DFT results

Al3 Cu2 Sr1 (#191) by vdW-DF3-opt1 (remark: doubtful) -> DOS within ~0.4 eV of EF 0.338 states/eV per atom
Fe4 Mn1 Ni15 (#123), Cu_Fe center (site 2 of 2), 25% Cu by HSE06 hybrid DFT -> DOS within ~0.4 eV of EF 0.203 states/eV per atom, spin polarisation of the electronic states near the Fermi level 0.39 %, net magnetic moment of the simulation cell (spin only) 25.71 μB, maximum spin magnetic moment on a single atom 3.966 μB
BaPtZn (P63/mmc), La substituting for Ba, 1 in 8 by vdW-DF3-opt1 (remark: doubtful) -> DOS within ~0.4 eV of EF 0.468 states/eV per atom
WMoRh2 (Pmm2) by r2SCAN+rVV10+SOC -> DOS within ~0.4 eV of EF 0.744 states/eV per atom
Ba3 La1 O9 Sn2 (#164) by optB88-vdW -> DOS within ~0.4 eV of EF 0.696 states/eV per atom
In1 Nb1 Ti2 (#225), Mn_Ti center, 1 in 16 by r2SCAN+rVV10 (remark: doubtful: the cells may be in different spin or electronic states, so their differences needn't come from the stated change) -> DOS within ~0.4 eV of EF 0.811 states/eV per atom, spin polarisation of the electronic states near the Fermi level -0.15 %, net magnetic moment of the simulation cell (spin only) 2.724 μB
In1 Ir2 W1 (#123), Al_In center, 1 in 8 by r2SCAN+SOC -> DOS within ~0.4 eV of EF 0.466 states/eV per atom
IrCuB (Fdd2), neutral Cu interstitial, 24-atom cell by DFT (PBEsol) -> DOS within ~0.4 eV of EF 0.254 states/eV per atom